{"compound": "UMgSrO5", "space_group": "C2/c", "method": "HSE06 hybrid DFT", "computed band gap [eV]": 4.0}
{"compound": "C4H10ClN", "space_group": "Pnma", "method": "HSE06 hybrid DFT", "computed band gap [eV]": 6.6}